derived from r²SCAN, and from the RPA on the lowest face (on RPBE's orbitals, with r²SCAN's relaxation) run on Fe2TiSi (Fm-3m) finished: KIc (Griffith, RPA) = 1.562 MPa √m
DFT (r2SCAN) run on cubic ScMo (Pm-3m) finished: ΔHf = 0.43 eV atom⁻¹
DFT (r2SCAN) run on Sr2Ir3O8 (C2/m), neutral O vacancy, O-rich finished: formation energy E_f = 3.11 eV
a calculation of effective masses (r²SCAN on HSE06's structure, without spin-orbit coupling) run on hexagonal La3BeScS7 (P63) (remark: or more) finished: largest principal value of the conduction-band effective mass tensor = 50 m_e
DFT (r2SCAN) run on Ta2NbRu (Fm-3m) finished: surface energy γ of the lowest-energy face in its most stable termination = 2.58 J/m^2
a hydrogen-like model (on r²SCAN+rVV10's band mass) run on tetradymite-type Bi2Te2Se, F in an interstitial position (F_i) (remark: a hydrogen-like estimate) finished: acceptor level above the VBM = 0.00 eV, depth of the defect's deepest level from the nearer band edge = 0.00 eV
DFT (r2SCAN) run on cubic Hf3NbO (Pm-3m) finished: crystallographic density Dx = 12.24 g cm⁻³, decomposition energy (negative if stable) = 80 meV atom⁻¹, cohesive energy of the solid = 6.81 eV atom⁻¹, electronic density of states at the Fermi level N(EF) = 0.48 per eV per atom
r²SCAN+rVV10 run on monoclinic LiSnTe2(22-1) surface (C2/c) finished: surface energy γ = 0.43 J/m^2
DFT (r2SCAN) run on tetragonal SrZr3N4 (I4/mmm) finished: crystallographic density Dx = 6.57 g cm⁻³, decomposition energy (negative if stable) = 212 meV atom⁻¹, cohesive energy of the solid = 6.31 eV atom⁻¹, electronic density of states at the Fermi level N(EF) = 0.26 per eV per atom
TASK run on orthorhombic Rb2MnF8 (Pnma) finished: calculated energy difference ΔEg between the smallest direct and fundamental band gaps in TASK = 0.00 eV
DFT (r2SCAN) run on orthorhombic Nb6Mo5Os(100) surface (Immm) finished: surface energy γ = 2.83 J/m^2
r²SCAN+rVV10 run on Cu2ZnSnTeSe3 (P1), (023) surface (remark: may be polar) finished: surface energy γ = 0.57 J/m^2
r²SCAN+rVV10 run on tetragonal ordered ZnSe0.75S0.25 (I-42m) finished: net magnetization = 0.00 μB per atom
DFT (r2SCAN) run on Hf8BN7 (Fm-3m) finished: ΔHf = -1.77 eV atom⁻¹
DFT (r2SCAN) run on orthorhombic Nb5InC2(001) surface (Immm) finished: work function = 4.18 eV
r²SCAN, without spin-orbit coupling, over all directions run on cubic In4SnS4 (Pa-3) finished: me* = 0.19 m_e
DFT (r2SCAN) run on monoclinic AgPtTe4 (P2/m) finished: minimum anti-site pair energy = 0.15 eV
a search for hops corrected in HSE06 (with a learned potential, which alone relaxed some or all structures) run on monoclinic InNb3O9 (P21) (remark: here with no correction for the supercell's size) finished: lowest barrier to long-range interstitial Cu migration with the HSE06 hybrid functional = 1.234 eV
DFT (r2SCAN) run on hexagonal MgMn6Sn6(0001) surface (P6/mmm) (remark: on (0001), with the saddle 0.49 eV below the gas) finished: H2O dissociation barrier starting from the gas-phase molecule at the r2SCAN level = 0.00 eV
DFT (r2SCAN) run on gamma-indium sesquiselenide(0001) surface (remark: may be polar) finished: surface energy γ = 0.34 J/m^2
a hydrogen-like model (on r²SCAN+rVV10's band mass) run on triclinic In5SnSb3Te (P1), Cl in an interstitial position (Cl_i) (remark: a hydrogen-like estimate) finished: EC − ED = 0.00 eV, depth of the defect's deepest level from the nearer band edge = 0.00 eV
r²SCAN+U, scaled to measurement run on double perovskite La2MgGeO6 finished: photoluminescence (PL) emission energy of divalent manganese from r2SCAN with a Hubbard U correction = 1.66 eV
r²SCAN+rVV10 run on triclinic Hg7Cd8TaSe8S8 (P1) (remark: the magnetic order is undecided) finished: net magnetization = 0.00 μB per atom
the study of doping limits (r²SCAN, against HSE06's band edges) run on orthorhombic Pb5Hf2Ti3O15 (Pmm2) finished: n-type pinning energy below the CBM = 0.95 eV, p-type dopability limit above the valence band edge = 0.70 eV
DFT (PBEsol) run on trigonal NiCu2(01-12) surface (P-3m1), treated as non-magnetic finished: work function = 4.83 eV
r²SCAN+rVV10 run on rhombohedral Ag2Te2Se (R-3m) finished: net magnetization = 0.00 μB per atom
DFT (r2SCAN) run on D03-ordered triiron aluminide(331) surface finished: surface energy γ = 2.29 J/m^2
r²SCAN+rVV10 run on rhombohedral PbZnF6(01-12) surface (R-3) finished: electron affinity χ from a semilocal functional = 7.69 eV, semilocal IP = 10.23 eV
DFT (r2SCAN) run on orthorhombic CaPdSn2(010) surface (Cmcm) finished: work function = 3.00 eV
TDDFT on the F centre (PBE0, in an embedded cluster) run on Rb4OI2 (I4/mmm) finished: TDDFT mean energy of the F-centre absorption band = 1.89 eV, TD-DFT energy of the lowest component of the F-centre absorption band = 1.824 eV, splitting of the F-center band components at the TD-DFT level = 0.20 eV
hybrid DFT (HSE06) run on orthorhombic SrZr2O5 (Pnma), carriers: electrons, level: amset-hse06, length: 16, thickness: 5, oxide: 1, gates: 2, supply: 0.7, off: -8 finished: NMOS subthreshold slope = 75 mV per decade, drain-induced barrier lowering (DIBL) of the n-channel transistor = 81 mV/V, electron drift mobility along the source–drain axis = 7.6 cm² V⁻¹ s⁻¹, POP scattering rate for electrons in the channel = 197.8 per ps
DFT (r2SCAN) run on cubic Sr3AgO4 (Pm-3m) finished: net magnetization = 0.00 μB per atom